With r2SCAN meta-GGA, we obtain for calcium tin tungsten oxide (Ca₇Sn₁₆WO₃₂) (#1) a largest atomic moment of 1.12 μB, a magnetisation of 0.00 T and a lead of parallel spins over the best other order of -2 meV per magnetic atom.
With r2SCAN meta-GGA, we obtain for the (311) surface of C15 HfFe2 (Fd-3m) (remark: on (311), N next to Hf, H to Fe) an energy of NH3's fragments side by side in r2SCAN of -2.34 eV.
With HSEsol, we obtain for ordered In₂Te₀.₀₆₂₅Se₂S₀.₉₃₇₅ (#44) an energy of formation of -0.60 eV per atom.
Calculations on Zr at infinite dilution in Ta-Ru compound TaRu₇ (#187) with r2SCAN meta-GGA yield a heat of solution of Zr of -0.58 eV, a heat of solution of Zr at saturation of 0.86 eV and a change of volume by one atom of Zr of 2.8 Å³.
With r²SCAN+rVV10, we obtain for Cu₂HgSnTe₃Se (#8) a density of 6.64 g/cm³, an energy above competing phases of 15 meV/atom and a cohesive energy of 3.01 eV/atom.
With r2SCAN meta-GGA, we obtain for Ca13Nb3Si8O36 (P1) a bulk modulus of 102 GPa.
Calculations on the (01-12) surface of YZr2N3 (P-3m1) with r2SCAN meta-GGA yield a surface energy of 1.45 J/m².
With optB88-vdW, we obtain for 2H-WSe₂ (#194) an energy of formation of -0.54 eV per atom. Experimentally, it has a formation enthalpy of -190.2 kJ/mol, or -0.6571 eV/atom (298.15 K, third-law evaluation of vapour pressures at 1173-1423 K, uncertainty 10 kJ/mol, Knudsen effusion).